DFT results

Crystal	Case	Theory	Remark	Initial-state part of the Y 3d shift (relative to Y on Si's site at charge -1) [eV]
silicon	Y at a substitutional site (YSi), charge +1, atom: Y with 8 Si at 2.69 to 3.34 Å, part of the defect	r²SCAN ΔSCF	such values missed their lab check, which had only other elements; one k-point can split like atoms by about 0.3 eV	0.57